| formula | system | theory | remark | result |
|---|---|---|---|---|
| SiH₃(NiPr₂) on TiN(111) with surface NH groups at full coverage in the next nitrogen lattice positions | not dissociated, surface concentration 1.08E14 cm-2 | vdW-DF2 | not checked against measurements; an idealized termination | adsorption energy, negative when adsorption is favourable -0.57 eV |
| tBuNH2 adsorbed on α-cristobalite SiO2(101) with 2.4 OSiMe3 and 2.4 OH per nm² | not dissociated, surface concentration 0.61E14 cm-2 | ωB97M-V//r2SCAN+rVV10 | not checked against measurements; distant slab atoms move, so it may depend on the cell's size; one of several forms of this termination | adsorption energy, negative when adsorption is favourable -0.75 eV |
| SiF₂/NiAl(110) adsorption system with a bare substrate | not dissociated, surface concentration 1.08E14 cm-2 | vdW-DF2 | the same calculation in r2SCAN+rVV10 missed its lab check | adsorption energy, negative when adsorption is favourable -1.17 eV |
| CF2 adsorbed on fluorinated β-Ga2O3(010), with 2.9 terminal F and 8.7 bridging F per nm² | coverage 0.73 per nm², intact | rev-vdW-DF2//r2SCAN+rVV10 | not checked against measurements; the surface is metastable, as it has a lower form; a bond of the surface opens | adsorption energy, negative when adsorption is favourable -1.70 eV |
| Si(NCO)₄ adsorbate on a hydroxylated α-Al₂O₃(0001) surface with a bridging OH coverage of 15.3 per nm² | not dissociated, surface concentration 0.73E14 cm-2 | rev-vdW-DF2//r2SCAN+rVV10 | not checked against measurements | adsorption energy, negative when adsorption is favourable -0.80 eV |
| SiH3Cl adsorbed on Si-terminated CoSi2(111) precovered with 5.4 SiCl per nm² | 1.12 nm² cell | r2SCAN+rVV10//rev-vdW-DF2 | the same calculation in rev-vdW-DF2 missed its lab check on clean surfaces | surface binding energy of the adsorbate, Eb (negative if bound) -0.40 eV; coverage-induced change in adsorption energy from the clean surface (positive if weaker) -0.11 eV |
| Al(NMe2)3 adsorbed on bare Si(100), with buckled dimers (p(2×2)) | not dissociated, surface concentration 0.85E14 cm-2 | rev-vdW-DF2//r2SCAN+rVV10 | the same calculation in r2SCAN+rVV10 missed its lab check; counts from the monomer, though the vapour can be largely dimers | adsorption energy, negative when adsorption is favourable -3.58 eV |
| MoO₂Cl₂/Mo(321) | - | optB88-vdW//rev-vdW-DF2 | the same calculation in rev-vdW-DF2 missed its lab check; some starts fell apart, so it may be short-lived | surface binding energy of the adsorbate, Eb (negative if bound) -6.09 eV; formation energy relative to Mo(s), HCl(g), H₂O(g) and H₂(g) -6.94 eV |
| CH3 adsorbed on Rh(111) precovered with 7.9 CH3 per nm² | 1.01 nm² cell | rev-vdW-DF2 | this method missed its lab check on clean surfaces; the layer rearranges into a higher form than its reference, and a lower one may exist; the search may have missed a lower arrangement of the layer | surface binding energy of the adsorbate, Eb (negative if bound) -1.18 eV; coverage-induced change in adsorption energy from the clean surface (positive if weaker) 0.95 eV |
| adsorbed MoOI on silicon-terminated MoSi₂(101̄1) (hexagonal polymorph) | - | RPBE//rev-vdW-DF2 | the same calculation in rev-vdW-DF2 missed its lab check | surface binding energy of the adsorbate, Eb (negative if bound) -4.09 eV; formation energy relative to Mo(s), HI(g), H₂O(g) and H₂(g) -1.38 eV |
| BH2N(C(CH3)(NCH(CH3)2))(CH(CH3)2) adsorbed on Cu(111) | - | optB88-vdW//rev-vdW-DF2 | the same calculation in rev-vdW-DF2 missed its lab check | surface binding energy of the adsorbate, Eb (negative if bound) -1.14 eV; formation energy relative to BH₃(g), NH₃(g), CH₄(g) and H₂(g) 4.05 eV |
| H₂O on an otherwise clean Al(111) surface | not dissociated, surface concentration 0.91E14 cm-2 | vdW-DF2 | the same calculation in r2SCAN+rVV10 missed its lab check | adsorption energy, negative when adsorption is favourable -0.22 eV |
| H2 adsorbed on fluorinated monoclinic HfO2(001), with 7.6 bridging F per nm² | coverage 0.95 per nm², intact | rev-vdW-DF2//r2SCAN+rVV10 | not checked against measurements; one of several forms of this termination; the surface is metastable, as it has a lower form | adsorption energy, negative when adsorption is favourable -0.16 eV |
| NO adsorbed on the Al-terminated Al₃Ta(110) surface | - | RPBE//rev-vdW-DF2 | the same calculation in rev-vdW-DF2 missed its lab check | surface binding energy of the adsorbate, Eb (negative if bound) -1.79 eV; ΔE_form with NH₃, H₂O and H₂ gases as the energy reference 2.31 eV |
| atomic N adsorbed on bare RuAl(110) | coverage 1.00 per nm² | RPBE | the same calculation in r2SCAN+rVV10 missed its lab check | adsorption energy, negative when adsorption is favourable -5.60 eV; adsorption energy relative to ½ N₂ -0.54 eV |
| ZrCl₄ adsorbed on the clean p(2×2) Si₀.₅Ge₀.₅(100) surface with buckled dimers | not dissociated, surface concentration 0.82E14 cm-2 | rev-vdW-DF2//r2SCAN+rVV10 | the same calculation in r2SCAN+rVV10 missed its lab check; one random arrangement of the alloy | adsorption energy, negative when adsorption is favourable -1.25 eV |
| O₂ adsorbed on Ru(0001)-(2×2)-O with 0.25 ML O in hcp hollows | not dissociated, surface concentration 0.99E14 cm-2 | r2SCAN+rVV10 | not checked against measurements; at best metastable, as a reacted form is lower in r2SCAN+rVV10 | adsorption energy, negative when adsorption is favourable -2.06 eV |
| ZnEt2 adsorbed on bare Cu2O(111) | coverage 0.81 per nm², intact | r2SCAN+rVV10 | not checked against measurements; at best metastable, as a reacted form is lower in r2SCAN+rVV10 | adsorption energy, negative when adsorption is favourable -1.98 eV |
| SiCl₃OCH(CH₂N(CH₃)₂)(CH₃) adsorbed on the nickel-terminated (100) surface of δ-phase Ni₂Si (indexed with b < a < c) | - | RPBE//rev-vdW-DF2 | the same calculation in rev-vdW-DF2 missed its lab check | surface binding energy of the adsorbate, Eb (negative if bound) 0.02 eV; formation energy (against CH4(g), NH3(g), H2O(g), SiH4(g), HCl(g) and H2(g)) 3.02 eV |
| acetone adsorbed on hydroxylated anatase TiO2(001), with 4.7 terminal OH per nm² | not dissociated, surface concentration 0.78E14 cm-2 | rev-vdW-DF2//r2SCAN+rVV10 | not checked against measurements; the real surface's reconstruction is left out; at best metastable, as a reacted form is lower in r2SCAN+rVV10 | adsorption energy, negative when adsorption is favourable -0.71 eV |
| cyclic C(CH₂CH₃)CH₂CH₂CH₂CH adsorbed on the Ni(111) surface | - | RPBE//rev-vdW-DF2 | the same calculation in rev-vdW-DF2 missed its lab check | surface binding energy of the adsorbate, Eb (negative if bound) 0.70 eV; ΔEf [CH₄(g)/H₂(g) reference] 7.49 eV |
| Zr(NMe2)4 adsorbed on bare rutile SnO2(110) | not dissociated, surface concentration 0.78E14 cm-2 | r2SCAN+rVV10 | not checked against measurements; the gap nearly closes, so it's sensitive to the cell and method; depends on the slab's thickness | adsorption energy, negative when adsorption is favourable -4.38 eV |
| CO(ads) on (Ni,Si)-terminated NiSi(111) (Si precoverage = 5.2 atoms/nm²) | in-plane cell area 1.16 nm² | r2SCAN+rVV10//rev-vdW-DF2 | the same calculation in rev-vdW-DF2 missed its lab check on clean surfaces | surface binding energy of the adsorbate, Eb (negative if bound) -1.06 eV; coverage-induced change in adsorption energy from the clean surface (positive if weaker) 0.02 eV |
| atomic Br adsorbed on Al/Sc-terminated Al3Sc(111) precovered with 13.8 Al per nm² | in-plane cell area 1.16 nm² | RPBE//rev-vdW-DF2 | the same calculation in rev-vdW-DF2 missed its lab check on clean surfaces | surface binding energy of the adsorbate, Eb (negative if bound) -2.71 eV; coverage-induced change in adsorption energy from the clean surface (positive if weaker) 0.32 eV |
| Co(Me-amd)2 adsorbed on Co(0001) | Me-amd: N,N'-dimethylacetamidinate | optB88-vdW//rev-vdW-DF2 | the same calculation in rev-vdW-DF2 missed its lab check | surface binding energy of the adsorbate, Eb (negative if bound) -3.42 eV; formation energy relative to Co(s), CH₄(g), NH₃(g) and H₂(g) 6.95 eV |
| CH₃F/Pt(111) | - | r2SCAN+rVV10//rev-vdW-DF2 | the same calculation in rev-vdW-DF2 missed its lab check | surface binding energy of the adsorbate, Eb (negative if bound) -0.32 eV; ΔE_form with CH₄, HF and H₂ gases as the energy reference 0.88 eV |
| adsorbed Al(CH₃CH(CH₂)CH₃)Cl₂ on the Al-terminated (110) facet of Al₃Ti | - | RPBE//rev-vdW-DF2 | the same calculation in rev-vdW-DF2 missed its lab check | surface binding energy of the adsorbate, Eb (negative if bound) -0.76 eV; formation energy relative to Al(s), CH₄(g), HCl(g) and H₂(g) 0.29 eV |
| H₂S/θ-TaN(0001), bare Ta termination | not dissociated, surface concentration 1.12E14 cm-2 | r2SCAN+rVV10 | this method missed its lab check; the surface is metastable, as it has a lower form; at best metastable, as a reacted form is lower in r2SCAN+rVV10 | adsorption energy, negative when adsorption is favourable -1.82 eV |
| SiMe3(NMe2) adsorbed on bare β-Si3N4(0001) | not dissociated, surface concentration 0.67E14 cm-2 | r2SCAN+rVV10 | not checked against measurements; the surface is metastable, as it has a lower form; at best metastable, as a reacted form is lower in r2SCAN+rVV10 | adsorption energy, negative when adsorption is favourable -2.44 eV |
| atomic F adsorbed on bare Re(0001) | coverage 0.95 per nm² | r2SCAN+rVV10 | this method missed its lab check | adsorption energy, negative when adsorption is favourable -4.45 eV; adsorption energy relative to ½ F₂ -3.59 eV |
| MoOBr₂ adsorbed on the Si-terminated Mo₅Si₃(110) surface | - | rev-vdW-DF2 | this method missed its lab check | surface binding energy of the adsorbate, Eb (negative if bound) -4.36 eV; formation energy relative to Mo(s), HBr(g), H₂O(g) and H₂(g) -3.43 eV |
| substrate-free MoS₂ monolayer with sulfur vacancies on 1/16 of its top-face S sites and adsorbed H₂ | not dissociated, surface concentration 0.72E14 cm-2 | RPBE-D3//r2SCAN+rVV10 | not checked against measurements; at best metastable, as a reacted form is lower in r2SCAN+rVV10 | adsorption energy, negative when adsorption is favourable -0.06 eV |